{"formula": "ordered IrGa0.75Al0.25", "sg": "P4/mmm", "xc": "vdW-DF-C09", "D(E) averaged from about 0.2 eV below to about 0.2 eV above E_F [states/eV per atom]": 0.355}